First-principles data

With r²SCAN, we obtain for Co at the fcc Cu Σ9 (221)[11̄0] symmetric tilt GB (substitutional at the most compressed Cu site, one solute per 0.77 nm²) (remark: this method missed its lab check) a segregation energy from a substitutional site in bulk Cu (negative if bound) of 0.00 eV.